Relaxed structures from a DFT study of Ba on B's site in Al7BN8 (Cm)

They can include metastable forms and reference structures, such as a clean host or a free molecule. Learned potentials proposed many of the starting structures, and made any amorphous part.

A periodic cell (Al105B14BaN120, charge +2, atomic moments summing to 0.7 μB), relaxed in r2SCAN with forces of up to 0.11 eV/Å left:
240
Lattice="9.7746 -9.1373 5.2844 -9.7746 -9.1373 -5.2844 4.8652 -9.1373 -10.5552" pbc="T T T"
N -1.62 -20.317 -13.419
N -1.619 -16.229 -13.421
Al -5.023 -16.617 -13.196
Al 0.047 -22.892 -13.128
Al 0.048 -13.656 -13.128
Ba -2.383 -18.273 -12.395
N 0.855 -21.387 -12.257
N 0.478 -18.275 -12.282
N -4.242 -15.236 -12.279
N 0.855 -15.162 -12.257
Al -2.403 -15.012 -12.275
N 2.985 -21.342 -10.662
N 2.985 -15.207 -10.662
N -1.931 -12.173 -10.67
Al -4.925 -15.228 -10.558
Al -0.038 -12.175 -10.553
N 3.118 -24.374 -10.523
Al 0.124 -21.335 -10.522
Al 4.876 -21.328 -10.543
N 3.071 -18.274 -10.536
N -1.774 -15.248 -10.544
Al 0.124 -15.214 -10.521
Al 4.877 -15.221 -10.542
N 3.119 -12.175 -10.523
Al 4.864 -9.138 -10.531
Al 0.139 -18.275 -10.426
N -1.717 -18.275 -9.997
Al 2.419 -10.692 -9.674
N 5.505 -25.907 -9.603
Al 2.47 -22.885 -9.632
N 5.495 -22.826 -9.621
N 0.651 -19.821 -9.595
Al 2.524 -19.793 -9.619
N 5.461 -19.817 -9.626
Al 2.525 -16.756 -9.619
N -4.294 -16.738 -9.636
N 0.651 -16.728 -9.595
N 5.461 -16.732 -9.626
N -4.283 -13.745 -9.647
Al -2.404 -13.719 -9.635
N 0.587 -13.667 -9.624
Al 2.471 -13.664 -9.632
N 5.496 -13.723 -9.621
N 0.562 -10.68 -9.637
N 5.506 -10.642 -9.602
Al -2.425 -16.615 -9.465
Al 4.932 -22.828 -7.851
Al -4.828 -13.702 -7.868
Al 4.933 -13.721 -7.851
Al 4.753 -10.795 -7.911
Al -4.821 -10.674 -7.865
Al 0.047 -10.649 -7.852
N 3.016 -22.967 -7.789
N 7.907 -22.564 -7.787
N 7.901 -19.89 -7.791
Al 0.081 -19.821 -7.817
Al 4.938 -19.779 -7.84
Al 9.82 -19.796 -7.844
N 3.028 -19.672 -7.78
N 3.028 -16.878 -7.78
Al 4.938 -16.771 -7.84
Al 9.82 -16.754 -7.844
Al 0.081 -16.729 -7.818
N 7.901 -16.661 -7.791
N 7.906 -13.986 -7.785
N -1.863 -13.837 -7.793
Al 0.048 -13.724 -7.845
N 3.017 -13.583 -7.789
N -6.738 -10.785 -7.804
N 2.902 -10.835 -7.816
N -1.865 -10.534 -7.797
N 2.901 -7.44 -7.816
N -1.843 -16.584 -7.693
N 0.652 -21.333 -6.967
Al 2.489 -21.318 -6.965
N 5.683 -21.307 -7.006
B 7.327 -21.265 -7.006
N 10.42 -21.298 -6.975
N 0.807 -18.275 -6.999
B 2.446 -18.275 -6.98
N 5.522 -18.275 -6.979
Al 7.355 -18.275 -6.963
N 10.581 -18.275 -6.996
B 7.327 -15.284 -7.006
N 10.419 -15.251 -6.975
N -4.079 -15.229 -7.005
N 0.652 -15.218 -6.967
Al 2.489 -15.232 -6.965
N 5.683 -15.243 -7.006
Al 7.373 -12.396 -6.993
B -7.314 -12.219 -7.036
N -4.232 -12.193 -7.018
Al -2.397 -12.184 -6.987
N 0.78 -12.195 -7.002
B 2.387 -12.203 -6.994
N 5.533 -12.176 -6.995
N -4.077 -9.137 -7.03
B -2.439 -9.137 -7.01
N 0.637 -9.137 -6.996
Al 2.474 -9.137 -6.978
N 4.945 -9.137 -7.007
B -2.442 -15.212 -6.944
N -6.776 -12.257 -5.51
N 2.964 -18.274 -5.394
N 12.738 -18.275 -5.368
N -1.923 -15.217 -5.368
N 7.843 -15.24 -5.385
N 2.951 -12.174 -5.399
N -1.891 -9.137 -5.422
N 2.95 -6.101 -5.4
Al 4.864 -18.275 -5.266
Al 9.853 -18.275 -5.253
Al -0.018 -15.229 -5.256
Al 9.736 -15.237 -5.269
Al -4.875 -12.199 -5.303
N -1.763 -12.203 -5.262
Al 0.098 -12.202 -5.25
Al 4.85 -12.184 -5.274
N 8 -12.164 -5.26
Al -4.728 -9.138 -5.271
Al -0.007 -9.137 -5.281
Al 0.098 -6.073 -5.25
N 3.128 -21.323 -5.245
Al 5.002 -21.317 -5.248
Al 0.12 -18.275 -5.236
N 7.99 -18.275 -5.243
N 3.128 -15.227 -5.245
Al 5.002 -15.232 -5.248
N -6.634 -9.138 -5.209
N 2.976 -9.137 -5.194
Al 4.803 -9.138 -5.121
Al -7.258 -10.761 -4.522
Al -7.26 -7.515 -4.525
Al 2.488 -19.829 -4.361
N 5.484 -19.773 -4.353
Al 7.36 -19.762 -4.352
N 5.484 -16.777 -4.353
Al 7.361 -16.788 -4.351
Al 2.487 -16.721 -4.361
N 10.336 -16.732 -4.353
Al 12.193 -16.72 -4.39
Al 2.477 -13.738 -4.373
N 5.491 -13.667 -4.363
Al 7.37 -13.694 -4.351
N -4.205 -10.691 -4.425
Al -2.343 -10.687 -4.401
N 5.48 -10.674 -4.351
N -4.206 -7.583 -4.425
Al -2.343 -7.587 -4.402
Al 2.477 -4.537 -4.372
N 0.606 -19.823 -4.345
Al -2.4 -16.784 -4.345
N 0.606 -16.727 -4.344
N -4.292 -13.683 -4.348
Al -2.406 -13.669 -4.346
N 0.603 -13.733 -4.348
N 10.361 -13.745 -4.34
Al 2.411 -10.66 -4.332
N 0.547 -10.649 -4.341
N 0.547 -7.625 -4.341
Al 2.411 -7.614 -4.332
N 0.603 -4.542 -4.348
Al 7.35 -10.798 -4.181
Al -4.653 -10.793 -2.654
Al -4.648 -7.483 -2.652
Al 0.075 -16.767 -2.568
Al 9.822 -16.763 -2.568
Al 4.953 -16.737 -2.581
Al 0.071 -13.695 -2.575
Al 4.947 -13.709 -2.583
Al 9.822 -13.689 -2.561
Al 0.031 -10.669 -2.558
Al 0.032 -7.605 -2.558
Al 0.071 -4.579 -2.574
N -1.842 -16.884 -2.506
N 7.91 -16.878 -2.512
N 3.036 -16.627 -2.518
N 3.029 -13.81 -2.546
N -1.84 -13.588 -2.508
N 7.911 -13.575 -2.509
N -1.896 -10.777 -2.514
Al 4.926 -10.653 -2.546
N 3.018 -10.534 -2.517
N 3.018 -7.74 -2.518
Al 4.926 -7.621 -2.546
N -1.896 -7.498 -2.513
N -1.84 -4.686 -2.507
N 3.029 -4.464 -2.546
N 7.932 -10.828 -2.409
B 2.46 -15.193 -1.752
N 0.668 -18.275 -1.686
Al 2.51 -18.275 -1.7
Al -2.382 -15.239 -1.699
N 0.819 -15.225 -1.736
N 5.543 -15.218 -1.734
Al 7.377 -15.228 -1.703
N 10.554 -15.217 -1.718
B 12.161 -15.209 -1.71
B -2.416 -12.237 -1.689
N 0.645 -12.179 -1.71
Al 2.486 -12.181 -1.701
N 5.695 -12.183 -1.721
B 7.332 -12.199 -1.66
Al -2.439 -9.138 -1.703
N 0.8 -9.137 -1.73
B 2.436 -9.137 -1.706
N 5.537 -9.137 -1.709
Al 7.381 -9.137 -1.656
N 0.645 -6.095 -1.71
Al 2.486 -6.094 -1.701
B -2.415 -6.037 -1.688
Al -2.382 -3.035 -1.698
N 0.819 -3.049 -1.736
N 2.999 -15.155 -0.225
N 7.852 -12.194 -0.083
N 2.97 -9.137 -0.124
Al 0.125 -15.216 0.016
Al 4.9 -15.212 -0.019
N 8.011 -15.209 0.023
N 3.127 -12.16 0.02
Al 5.003 -12.176 0.035
Al 9.756 -12.184 0.028
Al 0.107 -9.137 0.023
Al 4.873 -9.137 0.015
N 3.128 -6.114 0.021
Al 5.003 -6.099 0.036
Al 0.126 -3.058 0.016
N 8.017 -9.137 0.059
N 5.483 -13.729 0.936
Al 7.368 -13.742 0.939
Al 2.512 -13.648 0.91
Al 2.483 -10.678 0.919
N 5.494 -10.632 0.934
Al 7.375 -10.628 0.94
Al 2.484 -7.596 0.92
N 5.494 -7.643 0.934
Al 2.513 -4.626 0.911
Al 9.85 -10.645 2.717
N 7.933 -10.528 2.779
B 7.344 -9.137 3.566

A periodic cell (Al42B5BaN48, charge +2, net moment 3 μB), relaxed in HSE06 with forces of up to 0.11 eV/Å left:
96
Lattice="9.7657 0 0.0055 4.8829 -9.1373 0.0027 -0.0177 0 -10.5579" pbc="T T T"
Al 5.011 -6.074 -10.543
N 12.917 -6.101 -10.539
Al 9.907 -3.065 -10.541
N 8.042 -3.041 -10.543
Al 0.013 -0.012 -10.545
N 3.11 -0.012 -10.472
Al 5.003 -0.009 -10.548
Al 7.361 -7.536 -9.822
Al 2.51 -1.643 -9.753
N 10.402 -7.585 -9.712
Al 12.248 -7.601 -9.731
N 5.535 -1.552 -9.716
Al 7.367 -1.547 -9.721
N 5.496 -7.636 -9.599
Al 2.501 -4.632 -9.634
N 10.382 -4.599 -9.611
N 5.49 -4.545 -9.613
Al 7.371 -4.494 -9.638
N 10.383 -1.51 -9.601
N 8.177 -7.1 -8.151
N 3.266 -2.002 -8.122
Al 4.722 -7.502 -7.913
Al 10.056 -7.523 -7.916
Al 4.922 -4.586 -7.85
Al 5.061 -1.663 -7.94
Al 9.629 -1.651 -7.913
N 12.615 -7.507 -7.819
N 3.026 -4.853 -7.772
Al 9.839 -4.542 -7.845
N 7.93 -4.32 -7.787
N 7.76 -1.665 -7.817
Ba 7.378 -9.114 -7.052
N 5.54 -6.138 -7.005
B 12.194 -6.089 -6.981
N 10.604 -6.038 -6.963
Al 7.359 -5.877 -6.975
Al 2.509 -3.22 -7.017
N 5.736 -3.113 -6.972
B 7.314 -3.059 -6.986
N 10.432 -3.011 -6.993
N 0.062 -0.005 -7.003
N 5.359 -0.014 -6.994
Al 7.3 -0.028 -6.975
N 12.76 -6.117 -5.396
N 7.881 -3.05 -5.398
Al 4.882 -6.11 -5.272
N 7.989 -6.127 -5.263
N 3.111 -3.038 -5.268
Al 9.771 -3.045 -5.272
Al 9.88 -6.086 -5.237
Al 4.998 -3.071 -5.246
N 7.834 -0.013 -5.205
Al 5.048 -0.012 -5.141
Al 9.679 -0.008 -5.116
N 3.183 -0.01 -4.699
Al 2.499 -4.566 -4.378
N 5.504 -4.62 -4.363
Al 7.383 -4.588 -4.36
N 10.381 -4.537 -4.361
N 5.486 -7.621 -4.345
N 10.396 -7.588 -4.306
Al 12.245 -7.604 -4.31
N 5.516 -1.571 -4.31
Al 7.365 -1.557 -4.312
N 10.371 -1.532 -4.346
Al 7.354 -7.485 -4.167
Al 2.473 -1.68 -4.185
Al 4.966 -4.57 -2.584
Al 9.851 -4.579 -2.583
N 3.05 -4.461 -2.554
N 12.818 -7.757 -2.497
Al 4.957 -7.631 -2.537
Al 9.86 -7.589 -2.532
N 7.933 -4.698 -2.539
Al 4.978 -1.565 -2.537
Al 9.842 -1.522 -2.538
N 7.938 -1.397 -2.499
N 7.942 -7.443 -2.402
N 3.062 -1.708 -2.421
N 5.724 -6.092 -1.732
N 10.455 -6.07 -1.71
Al 12.288 -6.086 -1.703
B 7.363 -6.045 -1.707
B 2.48 -3.114 -1.714
N 5.57 -3.081 -1.707
Al 7.402 -3.062 -1.7
N 10.605 -3.059 -1.738
N 0.692 -0.007 -1.702
Al 2.527 -0.02 -1.676
N 5.72 -0.005 -1.742
B 7.363 -0.006 -1.726
N 7.878 -6.002 -0.18
N 2.984 -3.143 -0.214
N 7.907 -0.005 -0.146
Al 9.781 -6.063 -0.012
Al 4.881 -3.068 -0.005

A periodic cell (Al42B5BaN48, charge +1), relaxed in HSE06:
96
Lattice="9.7657 0 0.0055 4.8829 -9.1373 0.0027 -0.0177 0 -10.5579" pbc="T T T"
Al 4.902 -9.135 -10.536
Al 5.013 -6.082 -10.534
N 12.912 -6.111 -10.54
Al 9.898 -3.07 -10.535
N 8.038 -3.047 -10.535
N 3.111 -0.015 -10.475
Al 5.006 -0.001 -10.548
Al 2.505 -1.653 -9.835
N 10.396 -7.592 -9.688
Al 12.244 -7.597 -9.695
Al 7.378 -7.531 -9.737
N 5.55 -1.554 -9.727
Al 7.385 -1.542 -9.725
N 5.493 -7.633 -9.599
Al 2.493 -4.65 -9.646
N 10.376 -4.6 -9.608
N 5.494 -4.544 -9.611
Al 7.379 -4.514 -9.621
N 10.397 -1.512 -9.59
N 3.35 -2.146 -8.204
N 8.094 -7.224 -8.059
Al 4.77 -7.504 -7.883
Al 9.924 -7.53 -7.899
Al 5.179 -1.656 -7.936
Al 9.624 -1.606 -7.887
N 12.654 -7.48 -7.806
N 3.035 -4.862 -7.798
Al 4.944 -4.593 -7.845
Al 9.818 -4.554 -7.841
N 7.922 -4.326 -7.764
N 7.757 -1.647 -7.81
Ba 2.495 -0.274 -7.191
N 5.038 -9.095 -6.983
N 5.537 -6.108 -6.984
B 12.188 -6.113 -6.985
Al 7.378 -5.951 -6.978
N 10.601 -6.05 -6.967
Al 2.497 -3.29 -6.995
N 5.746 -3.116 -6.962
B 7.328 -3.075 -6.969
N 10.437 -3.001 -7.002
N 5.382 -0.025 -6.997
Al 12.207 -9.126 -6.947
N 12.755 -6.098 -5.394
N 7.884 -3.031 -5.39
Al 4.883 -6.094 -5.262
N 3.109 -3.019 -5.279
Al 9.772 -3.026 -5.262
N 12.744 -9.134 -5.186
N 7.991 -6.09 -5.241
Al 9.871 -6.075 -5.233
Al 4.999 -3.052 -5.239
Al 9.821 -9.126 -5.141
Al 14.598 -9.115 -5.13
N 7.992 -9.115 -4.843
N 5.497 -4.596 -4.355
Al 7.38 -4.58 -4.356
Al 2.499 -4.548 -4.371
N 10.387 -4.523 -4.358
N 5.473 -7.588 -4.324
N 10.395 -7.578 -4.312
Al 12.24 -7.602 -4.311
N 5.505 -1.544 -4.317
Al 7.356 -1.526 -4.314
N 10.365 -1.522 -4.34
Al 7.367 -7.523 -4.22
Al 2.488 -1.587 -4.22
Al 4.967 -4.566 -2.58
Al 9.845 -4.572 -2.58
N 3.049 -4.461 -2.552
N 12.812 -7.753 -2.488
Al 4.958 -7.619 -2.537
Al 9.839 -7.579 -2.547
N 7.932 -4.68 -2.532
Al 4.963 -1.552 -2.548
Al 9.843 -1.512 -2.544
N 7.933 -1.388 -2.491
N 7.924 -7.418 -2.414
N 3.045 -1.715 -2.427
Al 7.41 -9.13 -1.69
N 10.595 -9.132 -1.74
B 12.242 -9.133 -1.724
N 5.715 -6.081 -1.722
B 7.364 -6.059 -1.703
N 10.445 -6.068 -1.703
Al 12.279 -6.09 -1.701
B 2.481 -3.099 -1.734
N 5.568 -3.067 -1.713
Al 7.402 -3.055 -1.7
N 10.601 -3.052 -1.729
N 0.69 0 -1.696
N 7.87 -6.015 -0.173
N 2.999 -3.166 -0.22
N 12.793 -9.135 -0.131
Al 9.767 -6.078 0
Al 4.899 -3.075 -0.011

A periodic cell (Al42B5BaN48, charge +1), relaxed in HSE06 with forces of up to 0.13 eV/Å left:
96
Lattice="9.7657 0 0.0055 4.8829 -9.1373 0.0027 -0.0177 0 -10.5579" pbc="T T T"
Al 5.002 -0.003 -10.553
Al 5.02 -6.084 -10.539
N 12.92 -6.112 -10.536
Al 9.892 -3.078 -10.536
N 8.032 -3.048 -10.536
Al 0.018 -0.001 -10.545
N 3.109 -0.003 -10.483
Al 7.393 -7.51 -9.751
Al 2.484 -1.623 -9.836
N 10.416 -7.601 -9.707
Al 12.249 -7.604 -9.706
N 5.524 -1.562 -9.719
Al 7.366 -1.547 -9.729
N 5.498 -7.639 -9.598
Al 2.487 -4.656 -9.64
N 10.372 -4.607 -9.605
N 5.497 -4.548 -9.609
Al 7.383 -4.521 -9.624
N 10.382 -1.515 -9.593
N 3.313 -2.09 -8.178
N 8.148 -7.141 -8.123
Al 4.751 -7.499 -7.902
Al 9.937 -7.497 -7.925
Al 5.187 -1.63 -7.917
Al 9.599 -1.645 -7.902
N 12.649 -7.484 -7.806
N 3.047 -4.838 -7.791
Al 4.955 -4.608 -7.841
Al 9.806 -4.568 -7.84
N 7.911 -4.305 -7.763
N 7.73 -1.637 -7.82
Ba 2.493 -0.092 -7.135
Al 12.167 -9.121 -6.953
N 5.549 -6.134 -6.989
B 12.2 -6.101 -6.984
N 10.619 -6.04 -6.966
Al 7.395 -5.942 -6.999
Al 2.483 -3.279 -6.973
N 5.727 -3.118 -6.963
B 7.313 -3.069 -6.972
N 10.426 -3.011 -7.001
N 0.068 -0.002 -6.993
N 5.355 -0.004 -6.988
N 12.77 -6.1 -5.393
N 7.882 -3.034 -5.4
Al 4.895 -6.104 -5.263
N 7.997 -6.105 -5.255
N 3.108 -3.024 -5.265
Al 9.771 -3.039 -5.261
Al 9.88 -6.084 -5.238
Al 4.996 -3.058 -5.234
N 7.867 0 -5.205
Al 9.821 -9.134 -5.11
Al 9.714 0.001 -5.104
N 8.02 -9.136 -4.786
Al 2.504 -4.553 -4.362
N 5.501 -4.605 -4.358
Al 7.384 -4.59 -4.368
N 10.391 -4.532 -4.357
N 5.483 -7.604 -4.332
N 10.411 -7.578 -4.31
Al 12.25 -7.601 -4.314
N 5.523 -1.559 -4.315
Al 7.364 -1.536 -4.318
N 10.367 -1.538 -4.334
Al 7.384 -7.539 -4.215
Al 2.499 -1.592 -4.205
Al 4.969 -4.571 -2.582
Al 9.847 -4.579 -2.579
Al 4.961 -1.559 -2.551
N 12.818 -7.759 -2.491
Al 4.964 -7.623 -2.539
Al 9.843 -7.582 -2.549
N 7.934 -4.678 -2.546
N 3.052 -4.463 -2.54
Al 9.848 -1.523 -2.537
N 7.938 -1.391 -2.495
N 7.927 -7.409 -2.416
N 3.044 -1.732 -2.409
Al 7.416 -9.129 -1.702
N 5.716 -6.085 -1.73
B 7.369 -6.054 -1.712
N 10.45 -6.072 -1.701
Al 12.283 -6.095 -1.698
B 2.486 -3.101 -1.716
N 5.57 -3.073 -1.714
Al 7.404 -3.059 -1.705
N 10.603 -3.062 -1.721
N 0.694 -0.005 -1.701
N 5.713 -0.003 -1.746
B 7.36 -0.003 -1.731
N 7.865 -6.004 -0.198
N 2.996 -3.159 -0.187
N 7.91 -0.007 -0.139
Al 9.762 -6.085 0.001
Al 4.898 -3.084 -0.016

A periodic cell (Al42B5BaN48, charge -1), relaxed in HSE06 with forces of up to 0.10 eV/Å left:
96
Lattice="9.7657 0 0.0055 4.8829 -9.1373 0.0027 -0.0177 0 -10.5579" pbc="T T T"
Al 4.863 -3.062 -10.551
Al 5.022 -6.08 -10.54
Al 9.744 -6.08 -10.548
N 12.921 -6.088 -10.541
N 8.039 -3.053 -10.544
Al 9.906 -3.061 -10.537
Al 0.038 -0.002 -10.54
N 3.113 -0.001 -10.499
Al 7.408 -7.51 -9.755
Al 2.526 -1.63 -9.757
N 10.43 -7.597 -9.729
Al 12.259 -7.587 -9.707
Al 7.377 -1.554 -9.711
N 5.547 -1.545 -9.733
N 5.509 -7.627 -9.608
Al 2.502 -4.623 -9.627
N 10.381 -4.598 -9.614
N 5.499 -4.543 -9.618
Al 7.386 -4.518 -9.624
N 10.393 -1.513 -9.606
N 8.2 -7.091 -8.166
N 3.32 -2.048 -8.168
Al 4.74 -7.539 -7.89
Al 9.982 -7.518 -7.924
Al 5.102 -1.624 -7.928
Al 9.625 -1.602 -7.888
N 12.63 -7.438 -7.837
N 3.029 -4.836 -7.777
Al 4.93 -4.583 -7.849
Al 9.814 -4.557 -7.845
N 7.914 -4.303 -7.772
N 7.749 -1.699 -7.842
Ba 7.36 -9.135 -7.056
N 5.55 -6.128 -7.014
B 12.192 -6.092 -7.016
N 10.611 -6.033 -6.967
Al 7.4 -5.934 -7.027
Al 2.518 -3.205 -7.03
N 5.731 -3.11 -6.97
B 7.31 -3.046 -7.018
N 10.434 -3.011 -7.012
N 5.443 -0.003 -6.99
Al 7.465 -0.001 -6.964
N 9.75 -0.002 -7.018
N 12.778 -6.105 -5.387
N 7.896 -3.034 -5.389
Al 4.903 -6.114 -5.284
N 7.992 -6.113 -5.269
Al 4.997 -3.062 -5.252
N 3.11 -3.028 -5.272
Al 9.786 -3.026 -5.282
Al 9.879 -6.08 -5.248
Al 9.673 -0.002 -5.183
Al 5.002 -0.002 -5.135
N 7.826 -0.002 -5.139
N 3.211 -0.001 -4.713
N 5.493 -7.62 -4.355
Al 2.505 -4.552 -4.388
N 5.506 -4.613 -4.367
Al 7.388 -4.588 -4.386
N 10.388 -4.527 -4.365
N 10.377 -1.52 -4.353
N 10.411 -7.558 -4.304
Al 12.246 -7.597 -4.305
N 5.529 -1.583 -4.308
Al 7.363 -1.544 -4.307
Al 7.395 -7.547 -4.211
Al 2.513 -1.593 -4.214
Al 4.97 -7.627 -2.561
Al 9.839 -7.581 -2.553
N 7.935 -4.669 -2.558
Al 4.967 -4.565 -2.591
Al 9.85 -4.577 -2.589
N 3.052 -4.471 -2.56
Al 4.956 -1.56 -2.557
Al 9.854 -1.514 -2.558
N 12.826 -7.747 -2.48
N 7.945 -1.394 -2.482
N 7.924 -7.399 -2.411
N 3.041 -1.74 -2.414
N 5.716 -0.002 -1.754
N 5.71 -6.083 -1.74
N 10.445 -6.067 -1.701
Al 12.282 -6.085 -1.698
B 7.368 -6.049 -1.715
B 2.485 -3.091 -1.717
N 5.563 -3.073 -1.705
Al 7.399 -3.055 -1.7
N 10.593 -3.058 -1.737
N 0.698 -0.001 -1.709
Al 2.538 -0.001 -1.706
B 7.369 -0.002 -1.721
N 7.865 -5.996 -0.214
N 2.983 -3.145 -0.217
N 7.926 -0.002 -0.136
Al 5.023 -0.002 0.003

A periodic cell (Al42B5BaN48, net moment 1 μB), relaxed in HSE06 with forces of up to 0.26 eV/Å left:
96
Lattice="9.7657 0 0.0055 4.8829 -9.1373 0.0027 -0.0177 0 -10.5579" pbc="T T T"
Al 5.026 -6.074 -10.543
N 12.925 -6.098 -10.538
Al 9.909 -3.066 -10.54
N 8.043 -3.042 -10.541
Al 0.036 -0.001 -10.548
N 3.116 -0.002 -10.492
Al 7.409 -7.507 -9.765
Al 2.528 -1.635 -9.766
N 10.431 -7.596 -9.72
Al 12.261 -7.598 -9.715
N 5.548 -1.543 -9.723
Al 7.377 -1.542 -9.719
N 5.51 -7.63 -9.606
Al 2.505 -4.628 -9.63
N 10.383 -4.599 -9.612
N 5.5 -4.541 -9.614
Al 7.388 -4.512 -9.627
N 10.393 -1.509 -9.604
N 8.176 -7.089 -8.161
N 3.3 -2.059 -8.166
Al 4.745 -7.489 -7.915
Al 9.946 -7.5 -7.937
Al 9.626 -1.65 -7.913
Al 5.069 -1.642 -7.938
N 12.647 -7.497 -7.816
N 3.035 -4.855 -7.774
Al 4.936 -4.575 -7.847
Al 9.821 -4.564 -7.845
N 7.921 -4.287 -7.771
N 7.762 -1.642 -7.821
Ba 2.473 -0.021 -7.085
N 5.552 -6.122 -7.005
B 12.2 -6.095 -6.992
N 10.622 -6.046 -6.969
Al 7.401 -5.92 -7.02
Al 2.519 -3.22 -7.022
N 5.742 -3.096 -6.972
B 7.319 -3.046 -6.994
N 10.435 -3.016 -7.002
N 0.044 0.001 -7.006
N 5.36 -0.001 -6.994
Al 7.274 -0.002 -6.969
N 12.779 -6.109 -5.39
N 7.897 -3.031 -5.392
Al 4.902 -6.1 -5.276
N 7.997 -6.111 -5.269
N 3.115 -3.033 -5.271
Al 9.785 -3.039 -5.272
Al 9.884 -6.087 -5.246
Al 5.002 -3.054 -5.25
N 7.858 -0.002 -5.209
Al 4.953 -0.003 -5.12
Al 9.7 -0.001 -5.114
N 3.168 -0.001 -4.736
Al 2.509 -4.555 -4.38
N 5.511 -4.604 -4.367
Al 7.392 -4.588 -4.379
N 10.393 -4.536 -4.364
N 5.492 -7.606 -4.347
N 10.416 -7.575 -4.313
Al 12.253 -7.601 -4.317
N 5.535 -1.566 -4.315
Al 7.371 -1.539 -4.32
N 10.376 -1.533 -4.344
Al 7.395 -7.538 -4.207
Al 2.513 -1.602 -4.212
Al 9.848 -7.581 -2.553
N 7.941 -4.67 -2.555
Al 4.972 -4.563 -2.59
Al 9.855 -4.577 -2.586
N 3.059 -4.471 -2.558
Al 4.964 -1.559 -2.555
N 12.829 -7.753 -2.495
Al 4.974 -7.62 -2.549
Al 9.856 -1.52 -2.546
N 7.946 -1.386 -2.497
N 7.932 -7.401 -2.411
N 3.048 -1.738 -2.416
N 5.718 -0.001 -1.752
N 5.716 -6.08 -1.737
N 10.454 -6.07 -1.705
Al 12.289 -6.087 -1.701
B 7.377 -6.048 -1.714
B 2.494 -3.092 -1.718
N 5.571 -3.07 -1.707
Al 7.406 -3.054 -1.703
N 10.599 -3.059 -1.735
N 0.701 -0.001 -1.71
Al 2.542 -0.001 -1.704
B 7.37 -0.001 -1.731
N 7.871 -5.993 -0.213
N 2.988 -3.148 -0.217
N 7.927 -0.001 -0.146
Al 9.77 -6.079 0.003
Al 4.887 -3.062 0.001
Al 5.026 -0.002 0.003

A periodic cell (Al42B5BaN48, charge +3, net moment 2 μB), relaxed in HSE06 with forces of up to 0.26 eV/Å left:
96
Lattice="9.7657 0 0.0055 4.8829 -9.1373 0.0027 -0.0177 0 -10.5579" pbc="T T T"
Al 4.853 -9.086 -10.538
N 7.984 -9.132 -10.489
Al 9.873 -9.136 -10.506
Al 5.013 -6.065 -10.523
Al 9.734 -6.073 -10.546
N 12.913 -6.049 -10.538
Al 9.849 -3.082 -10.549
Al 4.865 -3.028 -10.546
Al 2.323 -1.532 -9.884
Al 7.427 -1.539 -9.785
N 10.397 -7.571 -9.694
Al 12.244 -7.539 -9.689
N 5.57 -1.545 -9.705
N 10.243 -1.501 -9.667
N 5.501 -7.614 -9.624
Al 7.39 -7.577 -9.641
Al 2.479 -4.602 -9.624
N 10.367 -4.586 -9.62
N 5.473 -4.52 -9.618
Al 7.346 -4.509 -9.615
N 2.687 -1.838 -8.089
N 8.096 -7.335 -7.961
Al 4.863 -7.526 -7.892
Al 9.95 -7.527 -7.91
N 12.746 -7.352 -7.852
Al 9.786 -4.565 -7.866
N 7.743 -1.658 -7.853
Al 9.688 -1.562 -7.882
Al 5.664 -1.529 -7.859
N 3.033 -4.745 -7.777
Al 4.945 -4.572 -7.847
N 7.907 -4.345 -7.768
N 3.819 -1.52 -7.673
B 12.201 -6.077 -7.062
N 10.584 -9.023 -7.004
Al 12.546 -9.027 -7.018
N 5.551 -6.092 -6.989
Al 7.378 -5.956 -7.011
N 10.607 -6.024 -6.983
B 7.333 -3.107 -6.981
N 10.316 -3.041 -6.981
N 4.968 -9.118 -6.947
Al 2.34 -3.281 -6.929
N 5.776 -3.137 -6.935
Ba 7.599 -8.978 -6.189
N 12.765 -6.099 -5.383
N 7.877 -2.992 -5.385
Al 4.863 -6.076 -5.308
Al 9.867 -6.066 -5.257
Al 4.967 -3.028 -5.262
Al 9.727 -3.028 -5.274
Al 10.614 -9.098 -5.224
N 7.96 -6.079 -5.219
N 3.06 -3.026 -5.241
N 12.618 -9.111 -5.103
Al 14.499 -9.119 -5.127
Al 2.495 -4.624 -4.371
N 5.487 -4.596 -4.355
Al 7.368 -4.476 -4.403
N 10.382 -4.505 -4.356
N 5.455 -7.597 -4.312
N 10.372 -7.56 -4.305
N 5.476 -1.52 -4.331
N 10.325 -1.5 -4.311
Al 12.262 -7.5 -4.235
Al 7.371 -1.581 -4.242
Al 7.103 -6.927 -3.853
Al 2.251 -2.065 -3.933
N 7.902 -4.701 -2.559
Al 9.827 -4.571 -2.58
Al 4.949 -4.542 -2.573
N 12.779 -7.706 -2.453
Al 4.883 -7.629 -2.49
Al 9.851 -7.58 -2.531
N 3.026 -4.413 -2.542
Al 4.963 -1.512 -2.545
Al 9.772 -1.484 -2.482
N 7.899 -1.4 -2.459
N 7.958 -7.452 -2.374
N 3.063 -1.63 -2.401
N 5.725 -6.086 -1.753
N 10.602 -3.034 -1.752
N 5.547 -9.121 -1.691
Al 7.382 -9.096 -1.662
N 10.585 -9.118 -1.721
B 12.188 -9.097 -1.665
N 10.42 -6.05 -1.702
Al 12.246 -6.042 -1.661
Al 7.351 -3.073 -1.694
N 5.526 -3.046 -1.716
B 7.353 -6.033 -1.6
B 2.464 -3.105 -1.647
N 12.761 -9.088 -0.151
N 2.964 -3.089 -0.166
N 7.848 -6.025 -0.134
N 8.023 -3.084 -0.01
